Computed values

With HSE06 hybrid DFT, we obtain for an Al vacancy near the interface of pseudomorphic Al0.5Ga0.5N on GaN(0001) (3.5 Å into the Al0.5Ga0.5N from interface 2, the N face, (000-1), of GaN against Al0.5Ga0.5N, at a site bonded to 4 N) (remark: one site in one model; this method missed its lab check) a vertical trap level above EV of GaN, charge state -2 → -3 of 2.78 eV, a reorganisation energy released in charge state -3 after vertical charge transition from -2 of 0.72 eV, a vertical trap level above EV of GaN, charge state -3 → -2 of 1.48 eV, a reorganisation energy released in charge state -2 after vertical charge transition from -3 of 0.58 eV and a configuration-coordinate difference ΔQ between the -2 and -3 charge states of 1.6 amu^½ Å.
With HSE06 hybrid DFT, we obtain for N on O's site near the interface of SiO2 on the polar faces of GaN (1.3 Å into the amorphous SiO2 from interface 1, the Ga face, (0001), of GaN against SiO2, at a site bonded to 1 Ga + 1 Si) (remark: one site in one model; this method missed its lab check; includes rebonding) a vertical trap level above EV of GaN, charge state 0 → -1 of 3.63 eV, a reorganisation energy released in charge state -1 after vertical charge transition from 0 of 1.58 eV, a vertical trap level above EV of GaN, charge state -1 → 0 of 0.93 eV, a reorganisation energy released in charge state 0 after vertical charge transition from -1 of 1.12 eV and a configuration-coordinate difference ΔQ between the 0 and -1 charge states of 12.6 amu^½ Å.